Simulation summary

r2SCAN ΔSCF gives a vacancy of O in α-SnO (space group P4/nmm) (charge 0, atom: Sn with 3 O at 2.23 to 2.26 Å, 2.2 Å from the defect) (remark: such values missed their lab check, which had only other elements) a binding-energy shift of the Sn 3d photoemission peak from its position in the defect-free material of -0.44 eV, an initial-state term of ΔEB(Sn 3d) (defective minus perfect crystal) of 0.02 eV and a final-state contribution to the Sn 3d core-level shift relative to the perfect crystal of -0.46 eV.

PBEsol ΔSCF on r2SCAN geometries gives the (Oᵢ–Sn_Si) defect complex in alpha-quartz silicon dioxide (space group P3₂21, trigonal) (charge 0, atom: Sn with 5 O at 1.92 to 2.39 Å, part of the defect) (remark: such values missed their lab check, which had only other elements) a Sn 3d binding energy minus that of tin substituting for silicon in charge state 0 of 0.00 eV.

HSE06 ΔSCF on r2SCAN geometries predicts that the (Hᵢ–V_Sn) defect complex in rutile stannic oxide (charge -3, atom: Sn with 6 O at 1.95 to 2.16 Å, 3.1 Å from the defect) (remark: such values missed their lab check, which had only other elements) has a binding-energy shift of the Sn 3d photoemission peak from its position in the defect-free material of -1.66 eV.